According to r2SCAN+U, ThCu6O8 (space group Fm-3m, No. 225) has a formation energy from the elements of -1.4 eV per atom.
According to DFT (r2SCAN), Co4MnY (space group F-43m, No. 216) has a formation energy from the elements of -0.1 eV per atom.